DFT results

crystal	symmetry	case	method	remark	result
SrHfIr2Al	I-4m2	-	PET-MAD-S 1.6 (machine-learned potential)	-	V/N 21 Å³ per atom
LaNi₃Ag₂	#65	-	DFT-r2SCAN	-	V/N 17 Å³ per atom
Nb6TeSe	Pm-3	-	DFT (LDA)	-	mean density of states in a window of roughly ±0.4 eV centred on EF 0.553 states/eV per atom; ΔH_mix relative to Nb₃Te (Pm-3n) and Nb₃Se (Pm-3n) 19.16 meV atom⁻¹
Ba₄Se₂BrCl₃	#8	-	r2SCAN+SOC	-	formation energy -2.6 eV/atom
KAg₂RhF₆	#148	fixed RbAg₂RhF₆ cell	DFT-r2SCAN	-	mean nearest-neighbour distance 2.144 Å; mean bond length between the K site and its 6 nearest neighbours 2.678 Å
NbWTiC3	Amm2	-	DFT-PBEsol	-	V/N 11 Å³ per atom
In₂Ga₂P₃As	#35	-	PET-OMAD-S (machine-learned potential)	-	formation energy -0.3 eV/atom
InGeSbSe₄	#160	-	r2SCAN+rVV10	-	theoretical density 5.849 g/cc; mean nearest-neighbour distance 2.715 Å; cell length a 3.971 Å; c-axis length 38.98 Å; mean bond length between the In site and its 6 nearest neighbours 2.775 Å
AsSeCl	#156	(0001) biaxial strain, ε = -1.5%	PET-MAD-S 1.6+D3(BJ) (machine-learned potential)	without LO-TO splitting	highest optical phonon frequency at Γ 286 cm-1
VB2	R-3m	-	DFT-HSE06	-	wavenumber of the lowest-lying optical phonon at the Brillouin zone centre (negative if imaginary) 293.7 cm-1
CaCu₄P₂	#166	(0001) biaxial strain, ε = +1%	DFT-PBEsol	-	wavenumber of the lowest-lying optical phonon at the Brillouin zone centre (negative if imaginary) 83.05 cm-1
Ba₂Cu₂CoO₂Se₂	#139	-	DFT-r2SCAN	doubtful	formation energy -1.5 eV/atom
SrCa2NAs	P4/mmm	-	GLLB-SC	-	me* 0.24 m_e
LaAlWO₆	#149	-	DFT-r2SCAN	-	me* 1.27 m_e
BaPbTe2	R-3m	-	B3PW91	-	calculated band gap 2.6 eV
Nb₂ZnC	#194	(10-10) biaxial strain, ε = -1%	r2SCAN+rVV10	-	mean density of states in a window of roughly ±0.2 eV centred on EF 0.328 states/eV per atom; strain-induced change in total energy 2.749 meV atom⁻¹; avg. in-plane stress (+ = tension) -3.128 GPa